Calculated properties

bare Mo(110) versus methylated amorphous SiO2 (SiOCH model) with 2.8 Si-CH3 per nm² and 1.4 OH per nm², initial uptake of bis(ethylcyclopentadienyl)ruthenium with no inhibitor, P_prec = 10 Pa by transition-state theory on optB88-vdW//r2SCAN+rVV10 (no better than guessing on published processes) (remark: r2SCAN+rVV10 missed its lab check on sticking probabilities; first steps on ideal surfaces, not a film's selectivity; one patch of a glass that a learned potential made; the slab may have a lower form; this approach missed its lab check on selectivity; uptake on Mo(110) may be too high; uptake on SiOCH may be too high) -> log10 of the uptake rate ratio of Mo(110) to SiOCH at 250 °C 14.7, log10 of the uptake rate ratio of Mo(110) to SiOCH at 350 °C 12.4